Calculated properties

layered hexagonal MoMgN₂, bands: hse06, direction: fastest, kelvin: 300, field: 100, length: 50
functional: ensemble Monte Carlo (on r2SCAN's valleys corrected by HSE06)
remark: with couplings borrowed from higher states, still rising where the simulation ends
electron peak velocity v_peak: 1.45 10⁷ cm/s